Calculated properties

r²SCAN+rVV10 predicts that rhombohedral copper magnesium sulfide (Cu2Mg3S4) [R-3m, rhombohedral] (partner: Ag(001)) has a r2SCAN+rVV10 work of adhesion W_ad with Ag(001) of 0.79 J/m^2, a ratio of work of adhesion to work of cohesion for the interface with Ag(001) (DFT, r2SCAN+rVV10) of 0.31 and a r2SCAN+rVV10 interfacial energy with Ag(001) of 1.07 J/m^2. r²SCAN+rVV10 gives rhombohedral WTeO6 [R-3, rhombohedral] (partner: Ag(001), face: (0 1 2)) a r2SCAN+rVV10 work of adhesion W_ad with Ag(001) of 1.71 J/m^2, a ratio of work of adhesion to work of cohesion for the interface with Ag(001) (DFT, r2SCAN+rVV10) of 0.67 and a r2SCAN+rVV10 interfacial energy with Ag(001) of 0.80 J/m^2. r²SCAN+rVV10 predicts that cubic HfOS [P213, cubic] (partner: Ag(001)) has a r2SCAN+rVV10 work of adhesion W_ad with Ag(001) of 0.73 J/m^2 and a ratio of work of adhesion to work of cohesion for the interface with Ag(001) (DFT, r2SCAN+rVV10) of 0.29. r²SCAN+rVV10 gives orthorhombic Mg2GeS4 [Pnma, orthorhombic] (partner: Ag(001)) a r2SCAN+rVV10 work of adhesion W_ad with Ag(001) of 0.75 J/m^2. r²SCAN+rVV10 predicts that orthorhombic zinc gallium tantalum nitride (Zn2GaTaN4) [Pmn21, orthorhombic] (partner: Ag(001)) has a r2SCAN+rVV10 work of adhesion W_ad with Ag(001) of 1.24 J/m^2, a ratio of work of adhesion to work of cohesion for the interface with Ag(001) (DFT, r2SCAN+rVV10) of 0.48 and a r2SCAN+rVV10 interfacial energy with Ag(001) of 1.30 J/m^2. r²SCAN+rVV10 gives monoclinic yttrium bismuth hafnium oxide (YBiHf2O8) [P2, monoclinic] (partner: Ag(001)) a r2SCAN+rVV10 work of adhesion W_ad with Ag(001) of 1.86 J/m^2. r²SCAN+rVV10 gives trigonal copper magnesium sulfide (Cu2Mg9S10) [P-3m1, trigonal] (partner: Ag(001)) a r2SCAN+rVV10 work of adhesion W_ad with Ag(001) of 1.66 J/m^2.